| Compound | Symmetry | Theory | Density of states at the Fermi energy [per eV per atom] |
|---|---|---|---|
| BaMgAu4Sn2 | R-3m | DFT-r2SCAN | 0.32 |
| CaNi<sub>2</sub>Al | Pmmn, No. 59 | DFT-r2SCAN | 0.41 |
| Ca2ScPt3Ge4 | P-4m2 | DFT-r2SCAN | 0.47 |
| InHf<sub>5</sub>S<sub>8</sub> | C2/m, No. 12 | DFT-r2SCAN | 0.51 |
| Mg<sub>2</sub>Ta<sub>2</sub>FeCoIr<sub>2</sub> | P-4m2, No. 115 | DFT-r2SCAN | 0.40 |
| Sr2Pt4AgZn3 | P-4m2 | DFT-r2SCAN | 0.20 |
| LaNiSb3 | Pbcm | DFT-r2SCAN | 0.27 |
| La5Mg4In | P4/mmm | DFT-r2SCAN | 1.04 |
| Ca2Ir2Si | C2/c | DFT-r2SCAN | 0.23 |
| Sr<sub>5</sub>La<sub>5</sub>CuNi<sub>4</sub>O<sub>20</sub> | P1, No. 1 | r2SCAN+U | 0.016 |
| Ta<sub>3</sub>C<sub>2</sub>P | P6<sub>3</sub>/mmc, No. 194 | DFT-r2SCAN | 0.35 |
| CaAu<sub>6</sub>Zn<sub>6</sub> | P6/mmm, No. 191 | DFT-r2SCAN | 0.30 |
| K2SrInAs2 | Pmc21 | r2SCAN+rVV10 | 0.21 |
| CaLaInAl | F-43m, No. 216 | DFT-r2SCAN | 0.60 |
| Ba<sub>2</sub>Pt<sub>4</sub>CuZn<sub>3</sub> | P-4m2, No. 115 | DFT-r2SCAN | 0.25 |
| NbPt14Zn | P4/mmm | DFT-r2SCAN | 1.04 |